Simulation summary

We ran r2SCAN+rVV10 on Ba4Sb2O (I4mm) and found that its mean on-site force constant Φ_ii of Ba is 59 N/m, its mean on-site force constant Φ_ii of Sb is 56 N/m and its mean on-site force constant Φ_ii of O is 65 N/m.

When D019 Co3Pt is calculated with r2SCAN, the mean on-site force constant Φ_ii of Co is 162 N/m and the mean on-site force constant Φ_ii of Pt is 218 N/m.

When BiZn2SbO6 (R3) is calculated with r2SCAN, the mean on-site force constant Φ_ii of Bi is 178 N/m, the mean on-site force constant Φ_ii of Zn is 166 N/m, the mean on-site force constant Φ_ii of Sb is 552 N/m and the mean on-site force constant Φ_ii of O is 190 N/m.

We ran r2SCAN on dissakisite-(La) (CaLaMgAl2Si3O12(OH)) and found that its mean on-site force constant Φ_ii of Ca is 125 N/m, its mean on-site force constant Φ_ii of La is 181 N/m, its mean on-site force constant Φ_ii of Mg is 173 N/m, its mean on-site force constant Φ_ii of Al is 337 N/m, its mean on-site force constant Φ_ii of H is 244 N/m and its mean on-site force constant Φ_ii of Si is 745 N/m.

When Cs4Bi2CdCl12 (R-3m) is calculated with r2SCAN+rVV10, the mean on-site force constant Φ_ii of Cs is 18 N/m, the mean on-site force constant Φ_ii of Bi is 164 N/m, the mean on-site force constant Φ_ii of Cd is 101 N/m and the mean on-site force constant Φ_ii of Cl is 50 N/m.

When orthorhombic RuTe2 is calculated with r2SCAN, the mean on-site force constant Φ_ii of Ru is 234 N/m and the mean on-site force constant Φ_ii of Te is 185 N/m.

When the silver copper fluoride AgCuF3 (P-1) is calculated with r2SCAN, the mean on-site force constant Φ_ii of Ag is 50 N/m, the mean on-site force constant Φ_ii of Cu is 232 N/m and the mean on-site force constant Φ_ii of F is 92 N/m.

We ran r2SCAN on Hf3Nb2Ga3 (P63/mcm) and found that its mean on-site force constant Φ_ii of Hf is 154 N/m, its mean on-site force constant Φ_ii of Nb is 202 N/m and its mean on-site force constant Φ_ii of Ga is 153 N/m.

We ran r2SCAN on the barium zinc vanadium oxide BaZnV2O7 (P2_1/c) and found that its mean on-site force constant Φ_ii of Ba is 80 N/m, its mean on-site force constant Φ_ii of Zn is 146 N/m, its mean on-site force constant Φ_ii of V is 796 N/m and its mean on-site force constant Φ_ii of O is 245 N/m.

When K2IrF6 (P-3m1) is calculated with r2SCAN, the mean on-site force constant Φ_ii of K is 32 N/m, the mean on-site force constant Φ_ii of Ir is 821 N/m and the mean on-site force constant Φ_ii of F is 120 N/m.

We ran r2SCAN on clinopyroxene ZnSiO3 (C2/c) and found that its mean on-site force constant Φ_ii of Zn is 174 N/m, its mean on-site force constant Φ_ii of Si is 733 N/m and its mean on-site force constant Φ_ii of O is 331 N/m.

We ran r2SCAN on the iridium palladium boride IrPdB (Fdd2) and found that its mean on-site force constant Φ_ii of Ir is 312 N/m, its mean on-site force constant Φ_ii of Pd is 135 N/m and its mean on-site force constant Φ_ii of B is 164 N/m.

When Cd3ZnTe4 (I-42m) is calculated with r2SCAN+rVV10, the mean on-site force constant Φ_ii of Cd is 78 N/m, the mean on-site force constant Φ_ii of Zn is 81 N/m and the mean on-site force constant Φ_ii of Te is 110 N/m.

When the silver gold indium oxide AgAuIn2O4 (P-6m2) is calculated with r2SCAN, the mean on-site force constant Φ_ii of Ag is 126 N/m, the mean on-site force constant Φ_ii of Au is 170 N/m, the mean on-site force constant Φ_ii of In is 260 N/m and the mean on-site force constant Φ_ii of O is 195 N/m.

We ran r2SCAN on the lithium indium molybdenum oxide LiInMo2O8 (C2/c) and found that its mean on-site force constant Φ_ii of Li is 37 N/m, its mean on-site force constant Φ_ii of In is 241 N/m, its mean on-site force constant Φ_ii of Mo is 745 N/m and its mean on-site force constant Φ_ii of O is 251 N/m.

We ran r2SCAN on Sc2(SeO3)3 (P6_3/m) and found that its mean on-site force constant Φ_ii of Sc is 255 N/m, its mean on-site force constant Φ_ii of Se is 573 N/m and its mean on-site force constant Φ_ii of O is 235 N/m.